Simulation summary

Crystal; Symmetry; Functional; Result
YNiZn4; #187; DFT-r2SCAN; "stiffness matrix element C11 164 GPa; stiffness matrix element C12 72.2 GPa; stiffness matrix element C13 67.8 GPa; stiffness matrix element C33 201 GPa; stiffness matrix element C44 56.1 GPa"
NiZn3; I4/mmm; DFT-r2SCAN; "mean Bader basin volume V_Bader of Ni 13.0 Å³; mean Bader basin volume V_Bader of Zn 12.4 Å³"